Computed values

r²SCAN+rVV10 predicts that the reaction As-As + H2O → As-OH + H-As of one molecule with one As-As bond in amorphous As2Se3 (at one 2.57 Å bond picked for a low transition state and for a low product, with the attacked As bonded to 2 Se and 1 As, and the leaving As to 2 Se and 1 As at angles of 97° and 98° to the bond) (remark: a learned potential made the glass) has a zero-point energy correction to the pre-reaction complex energy (relative to the free gas and the empty glass) of 0.06 eV and a reaction-energy zero-point correction ΔZPE (free gas and pristine glass as reference) of 0.00 eV.
RPA@PBEsol//r²SCAN+rVV10 predicts that TiCl₄ adsorbed on bare bixbyite-structured Y₂O₃(111) (adsorbed as the whole molecule, 0.52 per square nanometre) (remark: not checked against measurements; at best metastable, as a reacted form is lower in r2SCAN+rVV10) has an E_ad (negative values indicate attraction to the surface) of -3.46 eV.
HSE gives interstitial O in amorphous In-Zn oxide (In:Zn = 5:1) (at a site where it rests at charge 0 as a peroxide ion, with O bonded to In at 2.24 Å, In at 2.26 Å, In at 2.48 Å, and O bonded to Zn at 1.99 Å, In at 2.16 Å, In at 2.47 Å, Fermi level at the conduction band minimum, against ½O2) (remark: a learned potential made the glass; not checked against measurements, and a related check on crystals missed; one site in one model) an E^f (q = 0) of 0.66 eV and an E^f (q = -2) of -0.46 eV.
PBE0-D3(BJ) predicts that the gas-phase reaction TiCl4 + H2S → TiCl3(SH) + HCl has a modulus of the imaginary harmonic frequency of the transition structure of 328 1/cm, a breaking S-H bond length in the transition state of 1.728 Å, a breaking Ti-Cl bond length in the transition state of 2.654 Å, a Cl···H separation in the TS structure for the nascent bond of 1.463 Å and a Ti···S separation in the TS structure for the nascent bond of 2.444 Å.
r²SCAN+rVV10 gives the reaction ZnCl* + F* + SiCl4(g) → ZnCl2* + SiFCl3(g) at the added Zn atom (originally bonded to 5 F) on ZnF2(110) with one added ZnF2 unit (1.65 nm² cell) (remark: not checked against measurements) a reaction energy ΔE for taking up the ligand of -0.86 eV.
DD-PBE0 on HSE06 geometries gives an As-on-N substitution in wurtzite aluminium nitride in P6₃mc, hexagonal (charge +2, spin 1, about Cs symmetry, nucleus: Al with 3 N at 1.83 to 1.85 Å and 1 As at 2.37 Å, 2.37 Å from the atom with the most spin, mean of 2 alike) (remark: the isotropic part lacks core polarization) a ²⁷Al Fermi contact coupling A_iso of -8.78 MHz and an axial part b of the aluminum-27 hyperfine interaction (A∥ = A_iso + 2b) of 5.20 MHz.
r²SCAN gives wurtzite AlN with zirconium substituted on 6.25% of cation sites and a compensating cation-vacancy concentration of 2.08% of cation sites (stress-free, single Al₄₄Zr₃N₄₈ special quasirandom structure, collective polarization reversal through the hexagonal-BN-like intermediate) (remark: not checked against measurements) a ferroelectric switching barrier of 170.8 meV per formula unit, a total energy change on polarization reversal with the dopant configuration frozen of 0.1 meV per formula unit and a P_s = ΔP/2 along the c axis of 125.7 μC/cm2.
r²SCAN+rVV10 predicts that a free-standing wurtzite (P6_3mc) GaN(112̄0) slab with 3 cation layers (clean slab) (remark: not checked against measurements; the k-mesh can miss a band edge) has an energy from the valence band maximum to the vacuum level (average of both surfaces) of 5.81 eV, an electron affinity averaged over both surfaces of 4.24 eV and a computed band gap E_g (counting any surface states) of 1.57 eV.
r²SCAN predicts that Nb at the (101̄1)[12̄10] symmetric tilt grain boundary of hcp Ru (solute concentration at the boundary of 1 atom/0.66 nm²) (remark: only its sign was checked against measurements) has a Rice-Wang ΔW_sep per solute, most favorable free-surface site on either side of the fracture (< 0 embrittling) of -0.05 eV and a ΔW_sep (solute at its lowest-energy fracture-surface site) of -0.01 J m⁻².
scalar-relativistic r²SCAN gives a free pair of neutral palladium and barium atoms (lowest-energy state found, separate α and β spatial orbitals) a net number of unpaired electrons at 0.35 Å of 0.00, a net number of unpaired electrons at 0.4 Å of 0.00, a net number of unpaired electrons at 0.45 Å of 0.00, a net number of unpaired electrons at 0.5 Å of 2, a net number of unpaired electrons at 0.7 Å of 2 and a net number of unpaired electrons at 0.8 Å of 2.
ωB97X-D3(BJ) predicts that gaseous Ta(NtBu)Br (name: bromo(tert-butylimido)tantalum) (remark: a ground state's spin is unsure) has a Hirshfeld charge of the tantalum atom of 0.38 e, a net Hirshfeld charge on the t-butylimido ligand of -0.21 e and a Hirshfeld charge of the bromine atom of -0.17 e.
r²SCAN predicts that the recoil ejection of SiCl3 from the surface of H-terminated Si₀.₅Ge₀.₅(100)-(2×1) (one H per dimer atom) after addition of 4.9 HCl per nm² (recoil group: whole SiCl₃, direction: outward normal, surface attachment: 1 Si-Ge bond, depth of group's Si below highest atom: 1.18 Å, cell: 1.22 nm², temperature: 0 K) (remark: Bader's method divides the host's own bonds unreliably) has a Bader charge on the kicked Si atom before the kick of 2.17 e and a pre-recoil average Bader net charge of the germanium atoms bonded to it of -0.01 e.
r²SCAN predicts that a Ga atom (bonded to 4 O; 3.46 Å from the defect) at interstitial H (charge -1; as H on metal; nearest metals In at 1.8 Å, In at 2.1 Å, Zn at 2.6 Å, Ga at 3.1 Å and In at 3.2 Å) in amorphous In-Ga-Zn-O (In:Ga:Zn = 3:1:2) (remark: such values missed their lab check; a learned potential made the glass; usually not the lowest form at this charge) has a ⁷¹Ga NMR quadrupolar coupling parameter C_Q of 7.8 MHz and an EFG asymmetry parameter η of 0.68.
r²SCAN predicts that an O atom (bonded to 3 Ga; 3.16 Å from the defect) at interstitial H (charge -1; as a hydroxyl; nearest metals Ga at 2.5 Å, Ga at 2.5 Å, Ga at 2.8 Å, Ga at 3.0 Å and Ga at 3.0 Å) in glassy Ga₂O₃ (remark: not checked against measurements; a learned potential made the glass; metals trap two of the electrons, and in HSE06 such forms are almost never as stable as charge +1; includes a lasting rearrangement of the glass; without the cell's charged background, about 0.2 eV higher per unit of positive charge; with the core hole its sign may differ) has a ΔE_B(O 1s, initial state) with respect to the pristine-film O average of -0.15 eV and an O 1s binding energy shift in the initial-state approximation, relative to the same atom without the defect of 0.02 eV.
B3LYP-D4/C-PCM gives the aqueous-phase H₂SO₅ oxidation of the Si(SiH₃)F₂-SiH₃ cluster model of Si at its Si-Si bond (+3 explicit H2O, [preassociated etchant] = 1 M, stepwise oxidation) (remark: this method missed its lab check) a Gibbs free energy at 25 °C of the upper point relative to the lower point (points taken from the ωB97M-V barrier) of 64.4 kJ mol⁻¹.
r²SCAN+rVV10 gives SbI3 adsorbed on bare Cu(111) (coverage 1.14 per nm², reacted: split into Sb (on Cu) and 3 × I (on Cu), 3 I-Sb bonds opened) (remark: this method missed its lab check) a reactive chemisorption energy, gas-phase reference (negative = exothermic) of -5.31 eV.